Computed values

We ran r²SCAN on HSE06 geometries on Cr replacing Ga in GaAs (gallium arsenide) (charge -1, spin 2, about Cs symmetry, nucleus: As with 3 Ga at 2.41 to 2.44 Å and 1 Cr at 2.49 Å, 2.49 Å from the atom with the most spin, mean of 2 alike) (remark: the isotropic part lacks core polarization; in a test radical the isotropic part was over 25% off the all-electron value) and found that its A_iso(⁷⁵As) is -22.8 MHz and its ⁷⁵As dipolar hyperfine coupling A_dip (A∥ = A_iso + 2A_dip) is -4.35 MHz.